Task: estimate the PBEsol on rescaled r²SCAN geometries result for a freestanding 0.85-nm-diameter nanowire oriented along the [21̄1̄0] direction of WC (#187) (wire stoichiometry W₈C₈, 16 atoms in the 1D unit cell, temperature 300 K, axial current flow) (remark: not checked against measurements; functionals differ widely on its moments; its moments gain little, and may vanish with more k-points).
Answer: ballistic conductance G with a rigid -0.2 eV shift of the Fermi level 4.73 G₀, ballistic conductance G with a rigid -0.1 eV shift of the Fermi level 6.28 G₀, ballistic conductance G with a rigid +0.1 eV shift of the Fermi level 5.70 G₀ and ballistic conductance G with a rigid +0.2 eV shift of the Fermi level 6.78 G₀

Task: estimate the optB88-vdW//rev-vdW-DF2 result for the surface reaction H₂* + Cl* → HCl* + H* on the Si-terminated Mo₃Si(110) surface (remark: not checked against measurements).
Answer: ΔE_rxn (species adsorbed separately) 1.11 eV

Task: estimate the r²SCAN+rVV10//rev-vdW-DF2 result for Al(C₂H₅)(acac) on Al/Co-terminated CoAl(110) (acac: acetylacetonate) (remark: the same calculation in rev-vdW-DF2 missed its lab check; the program warned about an electronic state; the slab's lower magnetic state isn't used).
Answer: energy of formation from Al(s), CH₄(g), H₂O(g) and H₂(g) 3.27 eV

Task: estimate the r²SCAN+rVV10 result for HfO₂ in the monoclinic P21/c phase with cation-site fractions of 6.25% La and 6.25% Gd and a compensating O-site vacancy fraction of 3.12% (zero pressure, one Hf₂₈La₂Gd₂O₆₂ SQS).
Answer: average effective coordination number of O 3.3 and mean bond length around O 2.135 Å

Q: What does vdW-DF2 give for GaMe3 adsorbed on θ-TaN(0001), with a full layer of NH in the places of the next N (molecular adsorption, coverage 1.12 nm⁻²) (remark: not checked against measurements; an idealized termination)?
A: The E_ad (negative values indicate attraction to the surface) is -0.52 eV.

Task: estimate the optB88-vdW//rev-vdW-DF2 result for Al(Me-amd)(CH3)2 adsorbed on Al-terminated RuAl(100) (Me-amd: N,N'-dimethylacetamidinate) (remark: the same calculation in rev-vdW-DF2 missed its lab check on binding energies).
Answer: ΔG_ads (harmonic approximation, 200 °C, 10 Pa) -0.13 eV, ΔG_ads (harmonic approximation, 300 °C, 10 Pa) 0.25 eV and ΔG_ads (harmonic approximation, 400 °C, 10 Pa) 0.63 eV

Q: What does LAK on r²SCAN geometries give for an In atom (bonded to 5 O; 3.87 Å from the defect) at an O vacancy holding one H (charge +1; as H on metal; the missing O was bonded to 1 In, 2 Ga and 1 Zn; nearest metals Ga at 1.8 Å, Zn at 2.1 Å, In at 2.3 Å, Ga at 2.3 Å and Ga at 3.4 Å) in amorphous-phase InGaZnO₄ (remark: such values missed their lab check, which had only other elements; a learned potential made the glass)?
A: The quadrupole coupling constant C_Q of ¹¹⁵In is -268 MHz.

Q: What does PBE0-D3(BJ)//ωB97X-D3(BJ) (ωB97X-V for some structures) give for the entrance-channel complex of the gas-phase Ni(PF₃)₃ + HI → NiHI(PF₃)₃ oxidative addition (singlet spin state) (remark: not checked against measurements)?
A: The ΔH_298 with respect to the isolated reactants is -62.8 kJ/mol.

Q: What does RPBE give for D019 MoRh3 (P63/mmc) (remark: not checked against measurements)?
A: The a-axis ρ₀λ figure of merit in the constant-mean-free-path approximation is 9.97 ×10⁻¹⁶ Ω m², the (ρ₀λ)_c, constant mean free path is 8.02 ×10⁻¹⁶ Ω m² and the directionally averaged resistivity–mean free path product, constant-λ approximation is 9.22 ×10⁻¹⁶ Ω m².

Task: estimate the rev-vdW-DF2 result for an adlayer of Cp on Si-terminated hexagonal MoSi2(10-11) (1.78 nm² cell) (remark: the surface itself rearranges).
Answer: surface work function at 2.2 adsorbates/nm² 3.84 eV, average Bader charge per adsorbate at a coverage of 2.2 nm⁻² -1.12 e, surface work function at 2.8 adsorbates/nm² 4.06 eV, average Bader charge per adsorbate at a coverage of 2.8 nm⁻² -0.99 e, surface work function at 3.4 adsorbates/nm² 4.03 eV and average Bader charge per adsorbate at a coverage of 3.4 nm⁻² -0.94 e

Q: What does DD-PBE0 on HSE06 geometries give for Y on Hf's site in monoclinic HfO2 (P21/c) (charge 0, spin 1/2, about C1 symmetry, nucleus: Y with 7 O at 2.16 to 2.37 Å, part of the defect, 2.37 Å from the atom with the most spin) (remark: a lower, rearranged state exists)?
A: The integrated spin magnetization in the atom's Voronoi volume is -0.005 electrons.

Task: estimate the ωB97M-V//ωB97X-D3(BJ) result for the gas-phase dissociative ionization e⁻ + NbCl4(SMe) → NbCl4⁺ + SMe + 2 e⁻ (remark: not checked against measurements).
Answer: thermochemical threshold at 0 K 9.81 eV